Calculated properties

* Ge(100)-2×1 with the dangling bond of every dimer atom saturated by one F, etch step (*Ge)GeF3 + HF(g) → *GeH + GeF4(g) (HF breaking the last Ge-Ge back bond; once the site has reacted with 2 F2), cell area 1.28 nm²: r2SCAN+rVV10 (remark: may include the relief of strain in an etched pit) bond length d_Ge–H in the product for the bond formed in the reaction 1.52 Å